At the r2SCAN+rVV10 level, triclinic C14H18ClNO3 (No. 2) shows a mean C Bader volume of 9.1 Å³, a mean H Bader volume of 6.3 Å³, a mean O Bader volume of 16.7 Å³, a mean N Bader volume of 13.2 Å³ and a mean Cl Bader volume of 30.2 Å³. According to r2SCAN+rVV10, Y8MgS4 (I4/m) has a mean Y Bader volume of 23.7 Å³, a mean Mg Bader volume of 38.1 Å³ and a mean S Bader volume of 26.3 Å³. According to r2SCAN, tetragonal Ti2Ag (No. 139) has a mean Ti Bader volume of 14.0 Å³ and a mean Ag Bader volume of 21.9 Å³. At the r2SCAN level, hexagonal Y2CBi (No. 194) shows a mean Y Bader volume of 15.8 Å³, a mean C Bader volume of 21.2 Å³ and a mean Bi Bader volume of 38.3 Å³. According to r2SCAN, monoclinic NiPd2Sb4 (No. 12) has a mean Ni Bader volume of 12.9 Å³, a mean Pd Bader volume of 19.2 Å³ and a mean Sb Bader volume of 23.7 Å³. According to r2SCAN+U, MgNiSi2O6 (C2/c) has a mean Mg Bader volume of 4.8 Å³, a mean Ni Bader volume of 8.6 Å³, a mean Si Bader volume of 2.8 Å³ and a mean O Bader volume of 13.6 Å³. At the r2SCAN+rVV10 level, triclinic CuZnI3 (No. 2) shows a mean Cu Bader volume of 15.1 Å³, a mean Zn Bader volume of 14.9 Å³ and a mean I Bader volume of 43.5 Å³. At the r2SCAN+rVV10 level, tetragonal CaSnGeCl6 (No. 102) shows a mean Ca Bader volume of 13.3 Å³, a mean Sn Bader volume of 22.2 Å³, a mean Ge Bader volume of 16.5 Å³ and a mean Cl Bader volume of 33.8 Å³. According to r2SCAN, tetragonal Ag4As (No. 87) has a mean Ag Bader volume of 17.1 Å³ and a mean As Bader volume of 19.8 Å³. At the r2SCAN level, LaPd3B (P4mm) shows a mean La Bader volume of 19.3 Å³, a mean Pd Bader volume of 18.3 Å³ and a mean B Bader volume of 8.8 Å³. According to r2SCAN, D019 Fe3Ga has a mean Fe Bader volume of 11.8 Å³ and a mean Ga Bader volume of 13.5 Å³. At the r2SCAN+rVV10 level, (H3O)I·2H2O (Cc) shows a mean O Bader volume of 17.6 Å³, a mean H Bader volume of 2.0 Å³ and a mean I Bader volume of 50.0 Å³.